| crystal | space group | system | functional | lattice thermal conductivity within one 100 nm grain (a) [W/(m K)] | lattice thermal conductivity within one 100 nm grain (b) [W/(m K)] | lattice thermal conductivity within one 100 nm grain (c) [W/(m K)] |
|---|---|---|---|---|---|---|
| hexagonal iron(III) phosphite | P6_3/m | calculated at 300 K | r2SCAN+U | 1.2 | 1.2 | 5.8 |